Computed values

Si(111) surface capped with one H per outermost atom and then modified by adding HCl at an areal density of 3.5 nm⁻², recoil ejection of Cl from the surface, T = 0 K, cell area A = 1.15 nm², E_recoil = 4.271 eV, outward and ⊥ surface, outermost Cl bound to 1 surface Si, single trajectory / r2SCAN molecular dynamics / potential energy gained by the system at time 293.94 fs 3.24 eV